At the HSE06 level, Mg3CoMn6O16 (space group P3m1) (remark: not the ground state) shows a mean electron mass of 0.96 m_e.
According to PBEsol, Mg4ZnSe5 (space group I4/m) has a mean electron mass of 0.30 m_e.
According to PBEsol, tetragonal SrCaTi2N4 (space group #99) (remark: doubtful) has a mean electron mass of 0.22 m_e.
At the PBEsol level, rhombohedral CaMgSe2 (space group #160) shows a mean electron mass of 0.73 m_e.
At the rVV10 level, monoclinic PtSiO3 (space group #12) shows a mean electron mass of 1.19 m_e.
At the LAK level, rhombohedral BaSbO3 (space group #148) shows a mean electron mass of 0.31 m_e.
According to LDA, rhombohedral Rb2TaNbO6 (space group #160) has a mean electron mass of 0.50 m_e.
At the PBEsol level, tetragonal SrLa2O2F4 (space group #139) shows a mean electron mass of 0.74 m_e.
According to PBEsol, triclinic Zn4Al3GaP4O4 (space group #1) has a mean electron mass of 0.20 m_e.
At the TASK level, CsRbHgTe (space group F-43m) shows a mean electron mass of 0.42 m_e.
According to MS1, Ba4GeS5 (space group I4) (remark: doubtful: the cell isn't fully relaxed) has a mean electron mass of 0.51 m_e.
At the r2SCAN+rVV10 level, tetragonal K2TaSBr5 (space group #107) (remark: doubtful) shows a mean electron mass of 1.06 m_e.
According to r2SCAN, monoclinic AlGa3PAsSb2 (space group #6) has a mean electron mass of 0.12 m_e.
According to r2SCAN, monoclinic CaNb2O6 (space group #12) has a mean electron mass of 1.22 m_e.
At the PBEsol level, tetragonal MgAg2SiSe4 (space group #121) shows a mean electron mass of 0.11 m_e.
According to LDA, tetragonal Ca2AgInTe4 (space group #121) has a mean electron mass of 0.17 m_e.